Computed values

| compound | case | method | change in the cell's outward dipole (after the step, with any gaseous product gone, from the surface before the step) [e Å] |
|---|---|---|---|
| Si(100)-(2×1) saturated with coadsorbed NH2 and H (one of each per dimer, NH2 in a same-side arrangement along the row) | etch step (*Si)2(*SiH)Si(NH2) + HF(g) + H2O(g) → (*Si)2(*SiH)SiF + H2O(g) + NH3(g) (HF replacing NH2, with H2O as the proton's relay), in-plane cell area of 1.18 nm² | r2SCAN+rVV10 | -0.10 |